Within RPBE//rev-vdW-DF2, Si₂Cl₆* on acac-precovered NiSi(111) (mixed Ni–Si termination, 1.9 acac ligands/nm²) (1.54 nm² cell, acac: acetylacetonate) (remark: the same calculation in rev-vdW-DF2 missed its lab check on clean surfaces) is found to have an E_ads (negative if bound) of 0.42 eV. Within optB88-vdW//rev-vdW-DF2, HI adsorbed on Mo(110) precovered with 2.7 CH2CHCH2 per nm² (1.12 nm² cell) (remark: the same calculation in rev-vdW-DF2 missed its lab check on clean surfaces) is found to have an E_ads (negative if bound) of -0.81 eV.